First-principles data

| compound | case | functional | remark | log10 of the forward rate constant from the adsorbed state (s⁻¹) at 250 °C |
|---|---|---|---|---|
| amorphous SiO2 with 4.1 OH per nm² | reaction O-H* + RuO4 → O-RuO3(OH)* at a full inhibitor layer of butyltrihydroxysilane (bound by Si(nBu)(OH)3 + H* → SiC4H11O2* + H2O; 2.8 per nm²), 1.45 nm² cell, gas at 10 Pa | transition-state theory on HSE06-D3(BJ)//r2SCAN+rVV10 | not checked against measurements; one patch of a glass that a learned potential made; the slab has a lower form; with estimated vibrations | -3.7 |